DFT results

* triclinic Hg$_2$AgCu$_3$Si$_2$S$_8$ (space group P1): r2SCANh (remark: doubtful: it includes the strain energy of another functional's geometry) E$_{mix}$ (ref. Cu$_2$HgSiS$_4$ and Ag$_2$HgSiS$_4$, both Pmn21) 6.354 meV atom⁻¹